First-principles data

Within r2SCAN's bands fitted to HSE06's (with spin-orbit coupling), La2BiO2 [Ibam] (temperature: 300, bands: hse06, doping: 20) is found to have a band gap of the bands used, in HSE06 with spin-orbit coupling, negative for an overlap of 0.19 eV.

SrLaOs2Ir2Si4 [No. 115] was studied in Meep, on r2SCAN, where its contrast of the mask's dense lines equals 96.5 % and its mask's difference in best focus between two pitches equals 5.5 nm.

Cr3Rh2O12 [No. 148] was studied in r2SCAN+U with independent particles and r2SCAN+U's gap, at long wavelengths, where its long-wave birefringence by independent particles equals 0.021 and its long-wave refractive index by independent particles equals 3.06.

Within r2SCANh, HgTi2O5 [No. 2] is found to have a volume of 16.5 Å³/atom.